First-principles data

cubic Sc2O3 (space group Ia-3), interstitial As, in the lowest form on its migration path by hybrid DFT (HSE06) (remark: not checked against measurements) → lowest eigenvalue of the elastic dipole tensor in charge state -1, with the Fermi level at the VBM (positive for lattice expansion) 16.9 eV, intermediate principal component of the defect elastic dipole in charge state -1, Fermi energy at the valence-band maximum, positive for a defect that expands the host 20.2 eV, maximum eigenvalue of the elastic dipole tensor P$_{ij}$ for q = -1 and E$_{F}$ = E$_{VBM}$ (positive = expansive) 33.7 eV
non-crystalline SrTiO$_{3}$, reaction Ti-O + HCl → Ti-Cl + H-O of one molecule with one Ti-O bond, at one 1.79 Å bond picked for a low transition state, with the attacked Ti bonded to 5 O, and the leaving O to 2 Ti and 1 Sr at angles of 106° and 157° to the bond by PBE0-D3(BJ) on r2SCAN+rVV10 geometries (remark: the same calculation in r2SCAN+rVV10 missed its lab check on reaction energies; a learned potential made the glass; other bonds change too; the search is unsure in glasses with a metal; the molecule falls apart with no barrier; the attacked bond doesn't fully break) → product-state energy with the free molecule plus empty glass as the zero of energy (negative = more stable) -1.00 eV
monoclinic HfO$_{2}$ (space group P2$_{1}$/c), N replacing O paired with Sr replacing Hf, charge +2, spin 1/2, on the O site with 3 Hf at a mean 2.08 Å, about C1 symmetry, nucleus: O with 1 N at 1.34 Å, 2 Hf at 2.14 to 2.36 Å and 1 Sr at 2.37 Å, 1.34 Å from the atom with the most spin by DD-PBE0 on HSE06 geometries → isotropic ¹⁷O hyperfine constant A$_{iso}$ -13.5 MHz, ¹⁷O dipolar hyperfine coupling T (A∥ = a$_{iso}$ + 2T) -25.6 MHz, eQV_zz/h at the ¹⁷O nucleus -11.8 MHz, net unpaired spin inside the atomic Voronoi polyhedron 0.139 electrons
amorphous Ga-Zn-O with Ga:Zn = 2:1, O atom (neighbours Ga at 1.83 Å (which has 5 O), Ga at 1.92 Å (4 O), Zn at 1.99 Å (5 O); 2.48 Å from the defect) at interstitial H (charge -1; as H on metal; nearest metals Ga at 1.7 Å, Ga at 1.8 Å, Zn at 2.7 Å, Zn at 3.0 Å and Ga at 3.1 Å) by LAK ΔSCF on r2SCAN geometries (remark: not checked against measurements; a learned potential made the glass; usually not the lowest form at this charge; without the cell's charged background, about 0.2 eV higher per unit of positive charge) → O 1s XPS binding energy shift vs. the mean over O atoms in the defect-free film -0.85 eV
α-cristobalite SiO$_{2}$(101) slab with 4.9 single Si–OH groups per square nanometer of surface, reaction O-SiH3* + OH → O-SiH2* + H2O (hydrogen abstraction by a radical; following O-H* + SiH3(NiPr2) → O-SiH3* + HNiPr2; the grafted Si is bonded to one O of the surface), 1.63 nm² cell by RPBE//r2SCAN+rVV10 (remark: not checked against measurements; no saddle was found) → largest energy rise from any state to any later state along the reaction coordinate, including product desorption 0.27 eV
reaction Al(N(CH3)2)(hfac)* → Al(hfac)* + N(CH3)2* on Al/Cu-terminated η2-CuAl(001) (axes b < c < a), hfac: hexafluoroacetylacetonate by optB88-vdW//rev-vdW-DF2 (remark: the same calculation in rev-vdW-DF2 missed its lab check; the saddle has no imaginary mode on a rigid slab) → forward activation barrier from the adsorbed reactant 1.08 eV
gas-phase dissociative electron attachment e⁻ + InCl2(NMe3) → InCl(NMe3) + Cl⁻ by CCSD(T)//ωB97X-D3(BJ) (remark: not checked against measurements) → thermochemical threshold at 0 K -1.16 eV
HCOOH* dissociation to COOH* + H* on CH$_{2}$CHCH$_{2}$/Rh(211) with 2.8 CH$_{2}$CHCH$_{2}$ species/nm², 1.07 nm² cell by r2SCAN+rVV10//rev-vdW-DF2 (remark: the same calculation in rev-vdW-DF2 missed its lab check on clean surfaces' barriers; the layer rearranges into a higher form than its reference, and a lower one may exist; the slab's lower magnetic state isn't used) → forward activation barrier from the adsorbed reactant 0.21 eV, activation barrier for the back reaction starting from separately adsorbed products 1.01 eV, difference in gas-referenced transition-state energy between the covered and clean surfaces (covered − clean) 0.54 eV